Computed values

Compound  Method  Stable charge state at midgap Fermi level [e]
Zr_S defect in a free-standing 2H-WS2 monolayer  rev-vdW-DF2  0.00
zinc substituted on the Sn sublattice and paired with a neighbouring S vacancy in free-standing 1T-SnS2 monolayer  rev-vdW-DF2  0.00